Computed values

Within r2SCAN meta-GGA, ScTaRu2 (space group Fm-3m) is found to have an energy of formation of -0.68 eV/atom.
Within DFT (PBE), BaCrTeSe (space group P21/m) is found to have a net moment of 0.00 μB/atom.